transition-state theory on r²SCAN+rVV10 run on a-HfSiO4, reaction Si-O + CH3OH → Si-OCH3 + H-O of one molecule with one Si-O bond, at one 1.6 Å bond picked for a low transition state, with the attacked Si bonded to 4 O, and the leaving O to 1 Si and 1 Hf at an angle of 151° to the bond (remark: not checked against measurements; a learned potential made the glass; other bonds change too; the search is unsure in glasses with a metal; the attacked bond doesn't fully break; no tunnelling or back reaction) finished: lg r at 400 °C (reaction frequency r per bond in s⁻¹, gas uptake equilibrated at 1 bar) = 1.6, lg r at 900 °C (reaction frequency r per bond in s⁻¹, gas uptake equilibrated at 1 bar) = 2.7
r²SCAN ΔSCF on r²SCAN+rVV10 geometries run on amorphous Si2N2O (NH2: 1.7 nm⁻², OH: 3.4 nm⁻², NH: 3.4 nm⁻²), Hf atom (bonded to 4 F, and to 2 N of the surface) of intact adsorbed HfF4, coverage 0.85 per nm² (remark: not checked against measurements; one small patch, and a learned potential made the glass; the surface is metastable, as it has a lower form; less sure for a transition metal in a compound) finished: EB(Hf 4f7/2) − EB(Hf 4f7/2 of Hf bonded to 4 F in gas-phase HfF4) = -2.93 eV, initial-state contribution to the Hf 4f7/2 core-level shift relative to Hf bonded to 4 F in gas-phase HfF4 = -1.52 eV, final-state contribution to the Hf 4f7/2 core-level shift relative to Hf bonded to 4 F in gas-phase HfF4 = -1.41 eV
ωB97M-V//ωB97X-D3(BJ) run on gaseous Ru(NH2)2Cl4 (remark: the singlet is spin-contaminated, so the true gap may be twice this; spin-contaminated; a species has a lower, rearranged form) finished: E(singlet) − E(triplet) = 3.0 kJ/mol
harmonic transition-state theory on r²SCAN+rVV10//rev-vdW-DF2 run on the reaction HfHCpCl2* → HfHCpCl* + Cl* on Hf/N-terminated HfN(100) (remark: the same calculation in rev-vdW-DF2 missed its lab check on barriers) finished: log10 of the forward rate coefficient in s⁻¹ at 200 °C = 8.9, log10 of the forward rate coefficient in s⁻¹ at 300 °C = 9.6, log10 of the forward rate coefficient in s⁻¹ at 400 °C = 10.0, log10 of the backward rate constant in site⁻¹ s⁻¹ at 300 °C and unit coverages = 9.4